DFT (PBEsol) run on Q³ α-cristobalite SiO₂(101) surface (4.9 SiOH nm⁻²), band of the antisymmetric deformation of CH3 bonded to Al (4 modes per cell) at the reacting site after the step O-SiMe3* + AlMe3 → O-AlMe2* + SiMe4 (earlier: SiMe3(NMe2) binds at O-H and loses NMe2 as HNMe2), simulation cell of 1.6 nm² (remark: not checked against measurements; the product may have lower forms; rough, from few k-points) finished: IR intensity per cell summed over both in-plane directions = 11 km/mol
DFT (PBEsol) run on Si(001)-2×1 surface without adsorbates, band of the antisymmetric stretch of H bonded to Ge and Si (one mode per cell) at the reacting site after the step Ge2H6(g) → Ge2H5* + H* (at the two atoms of one dimer (bare Si and bare Ge)), simulation cell of 2.4 nm² (remark: not checked against measurements; the product may have lower forms) finished: per-cell infrared absorption intensity for light polarized normal to the surface = 99 km/mol